Simulation summary

1. TaEuSr2O6 [R-3]: HSE06 theoretical smallest direct band-gap energy E<sub>g</sub>,dir 3.85 eV
2. C<sub>7</sub>H<sub>7</sub>N<sub>3</sub>O [P2<sub>1</sub>/c, no. 14]: HSE06 theoretical smallest direct band-gap energy E<sub>g</sub>,dir 4.13 eV, theoretical band gap with SOC 4.13 eV